First-principles data

Sn2SSe, 2D sheet, +2.25% biaxial strain in its plane
functional: WC
EA: 3.5 eV